rhombohedral Ca1 O6 Y2 Zr1 (R3, No. 146) by SevenNet-0+D3(BJ) (machine-learned potential) -> incompressibility 129 GPa
rhombohedral Cd1 Cl6 Sn1 (R3̄, No. 148) by r2SCAN meta-GGA -> incompressibility 28 GPa